First-principles data

PdZrAs2 in P4/nmm was studied in PET-OMAD-S (machine-learned potential), where its compression modulus equals 131 GPa. ordered PtSe1.25S0.25Te0.5 in P1 was studied in HSE06+D3(BJ) (remark: doubtful: it includes the strain energy of another functional's geometry), where its formation enthalpy equals -0.44 eV/atom. SrCuMnSe3 in Cmcm was studied in MACE-MPA-0 (machine-learned potential), where its volume equals 22.1 Å³/atom. A neutral F vacancy in CsAgZrF6 in P312 (54-atom cell, from the pure elements) was studied in LDA (remark: doubtful: it includes the strain energy of another functional's geometry), where its defect formation enthalpy ΔH_f equals 5.97 eV. The (001) surface of holmium dodecaboride (HoB12) in Fm-3m (3.7 Å slab) was studied in PBEsol+U (remark: doubtful: the cell isn't fully relaxed), where its mean density of states in a window of roughly ±0.2 eV centred on E_F equals 0.541 states/eV per atom, its spin polarization near the Fermi level equals -33.38 % and its largest single-site spin moment (m_max) equals 3.290 Bohr magnetons. The neutral aluminum vacancy (VAl) (site 1 of 4) in ordered Sr0.75Ca0.25Al2 in P3m1 (36-atom simulation cell, with respect to the elemental phases) was studied in BEEF-vdW (remark: doubtful: it includes the strain energy of another functional's geometry), where its defect formation enthalpy ΔH_f equals 1.34 eV. Ta5Te2 in I4/mmm was studied in HSE06+D3(BJ), where its mean density of states in a window of roughly ±0.2 eV centred on E_F equals 0.443 states/eV per atom. Within r2SCAN, the (100) surface of Ti2IrGe2 in P4/mnc (12.8 Å slab) is found to have a surface energy of 1.56 J/m2. A neutral scandium antisite on the gallium site (ScGa) (site 2 of 3) in Sc6InGa5 in Immm (24-atom simulation cell, with respect to the elemental phases) was studied in r2SCAN, where its defect formation enthalpy ΔH_f equals 0.67 eV. Within r2SCAN, silicon mononitride (SiN) in Pnnm is found to have a median energy of optical excitations of 8.454 eV. Within HSE06, Se substituting for Te in Pd2BiTe3 in P-3m1 (1 in 18) is found to have a substitution energy E_sub of 0.14 eV. Ca2AgGaN in P21/m was studied in HSE12s, where its calculated E_gap equals 0.00 eV.